Computed values

the reaction HCl* → Cl* + H* on Ru/Si-terminated CsCl-type RuSi(110) precovered with 6.2 P per nm², 0.97 nm² cell
functional: RPBE//rev-vdW-DF2
remark: it binds differently on the clean surface
transition-state destabilisation relative to the clean surface, both energies referenced to the gas (positive = less stable): 0.21 eV

NbN (space group Fm-3m), under a constant hydrostatic tension of 2 GPa, in tension along [111], other stresses relaxed, stress and strain counted from the hydrostatic state
functional: r2SCAN
remark: in r2SCAN the structure is unstable, or nearly so, even before it's strained
strain enthalpy at 60% tensile strain: 2102.4 meV/atom

anatase (TiO2), Mg_Ti–F_O complex, charge 0, spin 1/2, about C2v symmetry, nucleus: Mg with 5 O at 2.03 to 2.17 Å and 1 F at 2.08 Å, part of the defect, 2.17 Å from the atom with the most spin
functional: HSE06
remark: this charge is never the stable one; the isotropic part lacks core polarization
²⁵Mg isotropic hyperfine coupling constant: 1.51 MHz
anisotropic ²⁵Mg hyperfine coupling constant b (A∥ = a + 2b): -0.26 MHz

an O vacancy with added N near the interface of amorphous HfO2 on amorphous In3GaZn2O8, 0.5 Å into the amorphous In3GaZn2O8 from interface 1
functional: HISS
remark: one site in one model; a metastable level in HSE06; the defect moves or rebonds away from this site; includes a wider rearrangement of the stack; the same calculation in HSE06 missed its lab check
(+3/+2) charge transition level above the a-In3GaZn2O8 VBM: 1.94 eV

ordered Hf0.5Zr0.5O2 (space group Pc), Ti_Hf–Al_Zr complex, polar orthorhombic phase, Hf and Zr in alternate (001) planes, charge -1, atom: Al with 6 O at 1.91 to 2.10 Å, part of the defect
functional: PBEsol ΔSCF on r²SCAN geometries
remark: such values missed their lab check, which had only other elements
Al 2p BE shift referenced to the aluminum-on-hafnium defect with charge -1: -0.07 eV

unpassivated GaN(10-10) surface, etch step CCl4(g) → CCl3 (on 2 Ga) + Cl (on 1 Ga), where the CCl3 is held only through its Cl, with no bond from its C to the surface (CCl4 breaking its C-Cl bond), 0.99 nm² cell
functional: HSE06-D3(BJ)//r²SCAN+rVV10
remark: not checked against measurements; a structure isn't fully relaxed; the path was followed in a higher electronic state
forward barrier from the adsorbed state: 0.69 eV
barrier height relative to the separated reactants: -0.17 eV
overall activation barrier ΔE‡ (largest uphill difference between any state and a subsequent one): 0.69 eV

a-InZnO (In:Zn = 1:2), O atom (bonded to 2 In and 2 Zn at 1.98 to 2.22 Å) (the higher in coupling of 2 such), defect-free, quenched sample 7
functional: r2SCAN
remark: such values missed their lab check; a learned potential made the glass
NQCC C_Q for ¹⁷O: 2.75 MHz
EFG asymmetry parameter η: 0.52

Ge(111):H (1 H per top Ge), etch step (*Ge)2Ge(OH)2 + H2O(g) + H2O(g) → (*Ge)Ge(OH)3 + *GeH + H2O(g) (H2O breaking the Ge-Ge back bond, with a second H2O as the proton's relay; once the site has reacted with 1 H2O), 1.25 nm² cell
functional: rev-vdW-DF2//r²SCAN+rVV10
remark: r2SCAN+rVV10 missed its lab check on barriers
forward barrier from the adsorbed state: 1.82 eV
barrier height relative to the separated reactants: 0.86 eV
activation energy of the reverse reaction starting from the adsorbed products: 0.88 eV